| formula | space group | case | theory | remark | result |
|---|---|---|---|---|---|
| InAl2GaO6 | R3 | - | DFT-PBE | - | volume 10.0 Å³/atom |
| Ga₂Th | I4₁/amd, No. 141 | +1.6% biaxial strain in the (001) plane, other dimensions held | MACE-MPA-0 (machine-learned potential) | without LO-TO splitting | top optical phonon 245 cm-1 |